Rh(C2H4)2(acac) adsorbed on Rh(111) precovered with 15.9 Si per nm², 1.57 nm² cell, acac: acetylacetonate by rev-vdW-DF2 → longest intra-adsorbate Rh-C bond length 2.13 angstrom, maximum C–C bond distance in the adsorbate 1.51 angstrom, intra-adsorbate Rh–O bond length 2.04 angstrom, intra-adsorbate C–O bond length 1.28 angstrom